{"formula": "Σ17 (530) symmetric grain boundary with tilt axis [001] in fcc-Ir", "xc": "RPBE", "remark": "the same calculation in r2SCAN missed its lab check", "grain boundary energy [J/m2]": 1.766}
{"formula": "FCC Rh symmetric tilt GB (Σ11, GB plane (113), rotation axis [1-10])", "xc": "DFT-r2SCAN", "remark": "this method missed its lab check", "grain boundary energy [J/m2]": 0.516, "GB excess volume per unit area [Å]": 0.12}
{"formula": "(21-34) TB in WC-type MoP", "xc": "RPBE", "remark": "not checked against measurements", "grain boundary energy [J/m2]": 1.632}
{"formula": "Σ53 (720)[001] symmetric tilt grain boundary in fcc Cu", "xc": "RPBE", "remark": "the same calculation in r2SCAN missed its lab check", "grain boundary energy [J/m2]": 0.819}
{"formula": "(213) TB in MnP-type NiSi", "xc": "RPBE", "remark": "not checked against measurements", "grain boundary energy [J/m2]": 0.669}
{"formula": "(411) twin plane boundary in C11b-phase MoSi2", "xc": "DFT-r2SCAN", "remark": "not checked against measurements", "grain boundary energy [J/m2]": 1.96, "excess volume per area, ΔV/A [Å]": 0.23}
{"formula": "the (433) twin boundary in β-Sn", "xc": "DFT-PBEsol", "remark": "the same calculation in r2SCAN missed its lab check; a lower structure may exist; may depend on the cell's size; the boundary is a wide layer; sensitive to the k-points", "grain boundary energy [J/m2]": 0.284}
{"formula": "asymmetric 33.6° grain boundary (-2 -13 5)/(-3 -3 2) (Σ33) in bcc Ta", "xc": "DFT-PBEsol", "remark": "not checked against measurements; a lower structure may exist", "grain boundary energy [J/m2]": 1.44}